First-principles data

## the gas-phase reaction Al(N(CH3)2)2(CH3O) → Al(N(CH3)2)2 + CH3O
rev-vdW-DF2//PBE0-D3(BJ) results
remark: not checked against measurements
reaction enthalpy Δ_rH at T = 298 K: 446.8 kJ mol⁻¹

## gas-phase reaction CH3NH2 → CH3 + NH2
ωB97M(2)//PBE0-D3(BJ) results
reaction enthalpy Δ_rH at T = 298 K: 358.5 kJ mol⁻¹

## gas-phase NH3 activation by Pt(CH3)2 through oxidative addition to yield PtH(CH3)2(NH2)
r2SCAN-D4//ωB97X-D3(BJ) results
remark: the same calculation in ωB97M-V missed its lab check on transition metals' reaction enthalpies; a species has a lower, rearranged form
enthalpy change of the reaction at 298 K: 0.1 kJ mol⁻¹

## the gas-phase oxidative addition Pt(CH3)2(cod) + SiH2Cl2 → PtH(SiHCl2)(CH3)2(cod), cod: 1,5-cyclooctadiene
ωB97M-V//ωB97X-D3(BJ) results
remark: this method missed its lab check on transition metals' reaction enthalpies
enthalpy change of the reaction at 298 K: -26.4 kJ mol⁻¹
reaction free energy ΔG at 100 °C and 1 bar: 42.9 kJ mol⁻¹
reaction free energy ΔG at 200 °C and 1 bar: 62.2 kJ mol⁻¹
reaction free energy ΔG at 300 °C and 1 bar: 81.4 kJ mol⁻¹
reaction free energy ΔG at 400 °C and 1 bar: 100.5 kJ mol⁻¹